1. beta-Si3N4, Si-site B (B_Si), charge -1, no free-carrier scattering, 1e20 defects/cm³, averaged over directions: HSE06 (partly with r2SCAN force constants) + T-matrix and Boltzmann transport (remark: the same calculation in r2SCAN missed its lab check on dopants that give free carriers; the defect's scattering is probably a little low; this method makes the pure crystal's conductivity far too high) κL (300 K, defect IFC perturbation only) 176 W m-1 K-1
2. indium arsenide (InAs), As-site F (F_As), neutral, F relaxed off the site, like an interstitial beside a vacancy, 1e20 defects/cm³: PBEsol (partly with r2SCAN force constants) + T-matrix and Boltzmann transport (remark: the same calculation in r2SCAN missed its lab check; the host's gap nearly or wholly closes in this functional; rough, as an atom is too loosely held to be harmonic) phonon thermal conductivity at 200 K 10.0 W m-1 K-1, phonon thermal conductivity at 400 K 6.13 W m-1 K-1, phonon thermal conductivity at 600 K 4.44 W m-1 K-1
3. isolated Cr atom on defective free-standing ML InSe (one V_Se, upper face), where it lands from above: r2SCAN+rVV10 Bader charge of Cr 0.67 e, local magnetic moment on the Cr atom from Hirshfeld partitioning 4.14 μ_B, total spin moment M_tot 4 μ_B, shortest Cr–Se interatomic distance 2.65 Å, shortest Cr–In interatomic distance 2.70 Å
4. bare NiAl (110) substrate, N atom (bonded to O and Co, and to Ni and Al of the surface) of intact adsorbed Co(CO)3(NO), coverage 1.08 per nm²: PBEsol ΔSCF on r2SCAN+rVV10 geometries (remark: not checked against measurements) N 1s BE shift (adsorbate-free surface WF added, ref. N bound to O and Co in Co(CO)3(NO) gas) -5.26 eV
5. amorphous SiO2 with 4.1 OH per nm², reaction WCl5 → WCl4* + Cl*, 1.45 nm² cell: HSE06-D3(BJ)//r2SCAN+rVV10 (remark: r2SCAN+rVV10 missed its lab check on barriers; one patch of a glass that a learned potential made; the slab has a lower form) ΔE‡ (from the adsorbed state) 3.00 eV, TS energy relative to separated reactants 1.80 eV
6. gas-phase reaction Ni(Me-amd)2 → Ni(CH3NCNCH3)(Me-amd) + CH3, Me-amd: N,N'-dimethylacetamidinate: CCSD(T)//PBE0-D3(BJ) (remark: not checked against measurements) molar enthalpy of reaction at 298 K 344.0 kJ mol⁻¹
7. single oxygen vacancy near the interface between (100)-oriented orthorhombic Hf0.5Zr0.5O2 and the amorphous Al2O3 beneath it, 0.0 Å into the amorphous Al2O3 from interface 1, total charge 0, reaction: among the atoms of the O vacancy + H2, a step that breaks Al-H and Al-H and forms Zr-H and Hf-H: RPBE (remark: one path at one site in one model; not checked against measurements) initial-state energy relative to the isolated neutral site and gas-phase H2 -0.66 eV
8. C2H6 adsorbed on Si-terminated C54-TiSi2(111): rev-vdW-DF2 d_C–H of the adsorbed species 1.10 Å, intra-adsorbate C–C bond length 1.53 Å
9. InGaZnO4 quenched into the amorphous state at 270 K ps⁻¹, O atom (bonded to 1 In and 2 Zn; 3.81 Å from the defect) at interstitial H (charge -1; as a hydroxyl; nearest metals Zn at 2.4 Å, Ga at 2.4 Å, Ga at 2.5 Å, In at 2.7 Å and Zn at 2.7 Å): r2SCAN meta-GGA (remark: not checked against measurements; a learned potential made the glass; the structure isn't a minimum in HSE06; it may ionize in a larger cell; metals trap two of the electrons, and in HSE06 such forms are almost never as stable as charge +1; without the cell's charged background, about 0.2 eV higher per unit of positive charge; with the core hole its sign may differ) O 1s XPS binding energy shift (initial-state approximation) referenced to the mean of all O sites in the defect-free film -1.12 eV, O 1s binding energy shift without final-state effects, relative to the same atom in the absence of the defect 0.02 eV
10. one Mg atom on free-standing monolayer 1H-MoSe2 with a vacancy of one Mo and all its six Se neighbours, where it lands: r2SCAN+rVV10 (remark: this method missed its lab check) distance from the sheet's mid-plane 0.00 Å
11. corundum-type Ga2O3, Ga-site Ti (Ti_Ga): r2SCAN meta-GGA nearest-neighbour Ti–O distance, charge state +1 1.89 Å, displacement of Ti from the lattice site in charge state +1 0.01 Å
12. cleavage of the Si-N bond in Si(OH)3-NHSiH3 (a Si3N4 model cluster) by aqueous F⁻, 3 further explicit waters, etchant at 1 mol/L, associative path: r2SCAN-D4/SMD//B3LYP-D4 (remark: this method missed its lab check; the change with temperature is unreliable; ωB97M-V's Si-N barriers are far below those from measured etch rates) log10 of the Eyring rate constant per bond (s⁻¹) at 80 °C and 1 M etchant 3.8
13. monoclinic HfO2 (space group P21/c), Al on Hf's site next to interstitial H, in its lowest form at each charge: HSE06 hybrid DFT (remark: not checked against measurements) minimum principal component of the elastic dipole tensor for q = 0 (positive = expansive) -10.8 eV, middle principal value of the elastic dipole tensor Pij at q = 0 (positive = expands the crystal) -4.0 eV, P1 in the 0 charge state (elastic dipole principal values ordered P1 ≥ P2 ≥ P3, positive for dilatation of the crystal) 1.6 eV
14. amorphous oxide of In and Zn in the atomic ratio 1:3, O atom (bonded to 1 In and 3 Zn; 3.75 Å from the defect) at an O vacancy holding two H (charge +2; as one H on metal and a hydroxyl; the missing O was bonded to 1 In and 3 Zn; nearest metals Zn at 2.0 Å, Zn at 2.3 Å, Zn at 2.4 Å, In at 2.4 Å and Zn at 3.2 Å): HSE06 on r2SCAN geometries (remark: such values missed their lab check; a learned potential made the glass) nuclear quadrupole coupling constant C_Q of ¹⁷O 2.18 MHz
15. hafnium boride (HfB2) (space group P6/mmm), vacancy-assisted Ru migration, on Hf's site, paired with a vacancy of Hf, rich limits set by the pure elements or spontaneous vacancies, ignoring other compounds: RPBE on r2SCAN geometries (remark: the same calculation in r2SCAN missed its lab check; may not be converged with the cell's size; a lower path may be missing; diffusion in real samples may be far faster) activation energy of diffusion with equilibrium vacancies, Hf-rich 8.95 eV, activation energy of diffusion with equilibrium vacancies, B-rich 6.02 eV
16. N2H4 on NH/Rh(211) at a precoverage of 9.4 NH/nm², 1.07 nm² cell: optB88-vdW//rev-vdW-DF2 (remark: the same calculation in rev-vdW-DF2 missed its lab check on clean surfaces) adsorption energy E_ads (negative = bound) -0.77 eV, shift in adsorption energy vs. the clean surface (positive if weaker) 0.99 eV
17. NiSi (space group Pnma), W on Ni's site: RPBE + defect scattering theory (remark: not checked against measurements) direction-averaged residual resistivity per atomic percent in the dilute limit 24.7 μΩ cm per at.%
18. clean Mo(110) surface, reaction MoOCl4 → MoCl4* + O* at a full inhibitor layer of acetylacetone (enol) (bound by Hacac → C5H7O2* + ½ H2; 3.3 per nm²), 1.54 nm² cell: rev-vdW-DF2//r2SCAN+rVV10 (remark: not checked against measurements; from a constrained structure, not a true saddle; the inhibitors move aside, over an unknown barrier) TS energy relative to separated reactants -0.29 eV, increase in TS energy caused by the inhibitor, relative to the uninhibited surface, each at its best site 5.37 eV
19. adsorption system of CH4 on hydroxylated Al2O3(0001) (α phase), 15.3 bridging OH nm^-2, coverage 0.73 per nm², intact: rev-vdW-DF2//r2SCAN+rVV10 (remark: not checked against measurements) adsorption energy (negative if bound) -0.15 eV
20. polar orthorhombic (Pca21) HfO2 with Si on 6.25% of the cation sites and uncompensated vacancies on 1.56% of the O sites, stress-free, one quasi-random Hf30Si2O63 cell, uniform polarization reversal with the polar and spacer layers swapping roles: DFT-LDA (remark: not checked against measurements) end-point energy difference of the switching path (final minus initial) at fixed dopant arrangement 27.7 meV per formula unit, ½ΔP on switching, c-axis component 46.1 μC cm⁻²
21. nitrogen–niobium neutral-atom pair in isolation, lowest electronic state found, relative to the separate atoms: scalar-relativistic CCSD(T) (remark: not checked against measurements) interatomic potential energy U(r) at r = 0.7 Å 201.0 eV, interatomic potential energy U(r) at r = 0.9 Å 62.15 eV, interatomic potential energy U(r) at r = 1 Å 32.99 eV, interatomic potential energy U(r) at r = 1.1 Å 15.78 eV, interatomic potential energy U(r) at r = 1.2 Å 5.763 eV, interatomic potential energy U(r) at r = 1.3 Å -0.157 eV
22. O_i in a-In-Ga-Zn-O (In:Ga:Zn = 2:1:3), at a site where it rests at charge 0 as a peroxide ion, with O bonded to Zn at 1.99 Å, Zn at 2.01 Å, Zn at 2.41 Å, and O bonded to Zn at 2.05 Å, Zn at 2.18 Å, In at 2.27 Å, Fermi level at the conduction band minimum, against ½O2: HISS (remark: a learned potential made the glass; not checked against measurements, and a related check on crystals missed; one site in one model; includes a lasting rearrangement of the glass) E_form, charge state 0 0.69 eV, E_form, charge state -2 -1.20 eV
23. Nb_2 cluster on monolayer WSe2, lowest form found, unreacted with the surface: DFT (PBEsol) (remark: the same calculation in r2SCAN+rVV10 missed its lab check; the program warned about an electronic state) average binding energy per atom of the supported cluster, free-atom reference (positive = bound) 3.58 eV
24. interstitial H in amorphous Ga-Zn oxide (Ga:Zn = 5:1), 174-atom sample no. 7, Fermi level at the conduction band minimum, against ½H2: HSE06 hybrid DFT (remark: a learned potential made the glass; the activation energy is too high, to judge by measurements) combined formation (lowest) and long-range migration energy, E_f + Eb, in the +1 charge state 1.10 eV